DFT results

| compound | symmetry | case | method | surface energy [J m-2] |
|---|---|---|---|---|
| Pb4InTe5 | No. 139 | (110) slab, 9.6-Å-thick slab | PET-OMat-S (machine-learned potential) | 0.17 |